Calculated properties

With DFT-PBE, we obtain for the (010) face of orthorhombic WNbGe2Si2 in Amm2, orthorhombic (t_film = 4.7 Å) a density of states within about 0.2 eV of the Fermi level of 0.964 states/eV per atom.
Calculations on a (0001) thin film of Sn3Rb (around 8 angstroms thick, outermost rubidium swapped out for barium) with DFT-PBE yield a density of states within about 0.2 eV of the Fermi level of 0.952 states/eV per atom.
Calculations on the (001) face of rock salt ZrC (t_film = 9.4 Å) with DFT (LDA) yield a density of states within about 0.2 eV of the Fermi level of 0.164 states/eV per atom.
Calculations on a (001) thin film of NiH (around 11 Å in thickness) with WC (remark: doubtful) yield a density of states within about 0.2 eV of the Fermi level of 0.480 states/eV per atom.
With rev-vdW-DF2, we obtain for a (001) thin film of Cu2Sb (around 12 Å in thickness) a density of states within about 0.2 eV of the Fermi level of 0.392 states/eV per atom.
Calculations on the (11-20) face of rhombohedral TaTiC2 in R-3m, rhombohedral (t_film = 9.4 Å) with DFT-PBE yield a density of states within about 0.2 eV of the Fermi level of 0.388 states/eV per atom.
Calculations on the (110) face of orthorhombic NiCoFe2B2 in Fmm2, orthorhombic (t_film = 3.6 Å) with DFT-PBEsol yield a density of states within about 0.2 eV of the Fermi level of 0.846 states/eV per atom, a spin polarisation near the Fermi level of -48.39 % and a largest spin moment on one atom of 2.370 μB.
With DFT (LDA), we obtain for trigonal VTi2CN2 in P3m1, trigonal a density of states within about 0.2 eV of the Fermi level of 0.441 states/eV per atom.
With RPBE, we obtain for the (100) face of tetragonal AlNaSi in P4/nmm, tetragonal (t_film = 16.4 Å) a density of states within about 0.2 eV of the Fermi level of 0.086 states/eV per atom.
Calculations on trigonal Ni2CoSi6 in P-3m1, trigonal with DFT (LDA) yield a density of states within about 0.2 eV of the Fermi level of 0.211 states/eV per atom.
Calculations on the (100) surface of Sr4PdPb in Pmn21 (5.3 Å film) with DFT-PBE yield a density of states within about 0.2 eV of the Fermi level of 0.831 states/eV per atom.
With DFT-r2SCAN, we obtain for the (001) face of orthorhombic RhGe in Pnma, orthorhombic (t_film = 12.9 Å) a density of states within about 0.2 eV of the Fermi level of 0.385 states/eV per atom.
Calculations on the (110) surface of NiSiAs in F-43m (5.9 Å film) with DFT (LDA) yield a density of states within about 0.2 eV of the Fermi level of 0.407 states/eV per atom.
Calculations on the (100) face of tetragonal Ga3Zr in I4/mmm, tetragonal (t_film = 3.9 Å) with DFT (LDA) yield a density of states within about 0.2 eV of the Fermi level of 0.742 states/eV per atom.
Calculations on the (10-10) face of hexagonal close-packed Ir (t_film = 14.1 Å) with DFT-PBEsol yield a density of states within about 0.2 eV of the Fermi level of 1.283 states/eV per atom.
Calculations on the (010) face of C54-TiSi2 (t_film = 8.2 Å) with DFT-PBE yield a density of states within about 0.2 eV of the Fermi level of 0.533 states/eV per atom.
With vdW-DF-cx, we obtain for a (11-20) thin film of PtCo (thickness ≈ 8 Å, indexed as {110} in the underlying cubic cell, Ir substituted for the outermost Co) a density of states within about 0.2 eV of the Fermi level of 1.405 states/eV per atom, a spin polarisation near the Fermi level of -26.95 % and a largest spin moment on one atom of 1.813 μB.
With DFT (LDA), we obtain for the (100) surface of TaMoN in P4/nmm (7.7 Å film) a density of states within about 0.2 eV of the Fermi level of 0.652 states/eV per atom.
With DFT-PBEsol, we obtain for a (0001) thin film of Co (around 8 Å in thickness) a density of states within about 0.2 eV of the Fermi level of 0.819 states/eV per atom, a spin polarisation near the Fermi level of -62.87 % and a largest spin moment on one atom of 1.690 μB.
With DFT-PBEsol, we obtain for orthorhombic RuB2 in Pmmn, orthorhombic a density of states within about 0.2 eV of the Fermi level of 0.210 states/eV per atom.
With DFT-r2SCAN, we obtain for the (11-20) face of rhombohedral CSi3 in R3m, rhombohedral (t_film = 9.9 Å) a density of states within about 0.2 eV of the Fermi level of 0.256 states/eV per atom.
With DFT-PBE, we obtain for the (111) face of cubic Ta in Im-3m, cubic (t_film = 12.5 Å) a density of states within about 0.2 eV of the Fermi level of 1.313 states/eV per atom.
With DFT-PBE, we obtain for a (001) film of CdO (about 12 Å thick, with Fe for the outermost Cd) a density of states within about 0.2 eV of the Fermi level of 0.824 states/eV per atom, a spin polarisation near the Fermi level of -96.08 % and a largest spin moment on one atom of 3.639 μB.
With DFT-PBE, we obtain for the (110) face of tetragonal MnNbN in I41md, tetragonal (t_film = 7.4 Å) a density of states within about 0.2 eV of the Fermi level of 0.685 states/eV per atom and a spin polarisation near the Fermi level of -7.83 %.
With DFT-PBE, we obtain for tetragonal HfSc2SrGe2 in I4mm, tetragonal a density of states within about 0.2 eV of the Fermi level of 1.218 states/eV per atom.
Calculations on the (001) face of monoclinic Al3Ni2Rh in C2/m, monoclinic (t_film = 6.2 Å) with DFT-PBE yield a density of states within about 0.2 eV of the Fermi level of 0.456 states/eV per atom.
Calculations on the (110) face of tetragonal MoWGeSi3 in P4mm, tetragonal (t_film = 4.6 Å) with DFT-PBEsol yield a density of states within about 0.2 eV of the Fermi level of 0.779 states/eV per atom.
Calculations on the (110) face of B1 LaSb (t_film = 11.4 Å) with DFT-r2SCAN yield a density of states within about 0.2 eV of the Fermi level of 0.305 states/eV per atom.
With WC, we obtain for the (110) face of cubic Cu in Fm-3m, cubic (t_film = 7.5 Å) (remark: doubtful) a density of states within about 0.2 eV of the Fermi level of 0.386 states/eV per atom.
Calculations on B2 NiAl in Pm-3m with DFT (LDA) yield a density of states within about 0.2 eV of the Fermi level of 0.424 states/eV per atom and a mean Fermi velocity of 6.938 10⁵ m/s.
With vdW-DF-C09, we obtain for the (111) face of cubic In3La in Pm-3m, cubic (t_film = 13.9 Å) a density of states within about 0.2 eV of the Fermi level of 0.541 states/eV per atom.
With DFT-PBE, we obtain for the (110) surface of MnCuZn2 in P4/mmm (5.8 Å film) a density of states within about 0.2 eV of the Fermi level of 0.625 states/eV per atom, a spin polarisation near the Fermi level of -25.72 % and a largest spin moment on one atom of 3.422 μB.